Q: What does PBEsol give for triclinic Ba2SSeTe2 (space group P1) (remark: doubtful: the k-mesh, or the interpolation on it, may be too coarse)?
A: The mixing energy relative to Ba2Se3S and Ba2Te3S in the P1 structure is 9.454 meV atom⁻¹.